Formula	Space group	Case	Method	Result	experimental value
tetragonal intermetallic Ti2ZnIn	P4/mmm	-	PBEsol	net magnetic moment 0.00 μB/atom	-
orthorhombic Ni2GeP	Pbcm	(201) facet, non-spin-polarized	r²SCAN	surface energy 1.34 J/m2	-
B1 common salt	-	(100) facet	r²SCAN+rVV10	surface energy 0.27 J/m2	surface energy = 0.3 J/m² ((100) face, 298 K)
Gd3Co2Ge4	C2/m	(100) surface	r²SCAN	surface energy 1.25 J/m2	-